Computed values

α-cristobalite SiO2(101) with 4.9 single silanols per nm², band of the torsion of OH bonded to Hf (mixed with the bend of OH bonded to Hf and Si; one mode per cell) at the reacting site after the step O-HfCl2(OH)* + H2O → O-HfCl(OH)2* + HCl (earlier: HfCl4 binds at O-H and loses Cl as HCl, then H2O replaces the grafted group's Cl with OH, releasing HCl), 1.6 nm² cell; r²SCAN+rVV10 (remark: such values missed their lab check in r2SCAN+rVV10; the product may have lower forms; less sure, as it couples to atoms that were held); harmonic frequency ω 465 1/cm